According to r2SCAN, Lu₂CrO₆ (space group P4₂/nnm) has a net magnetization of 0.00 μ_B/atom.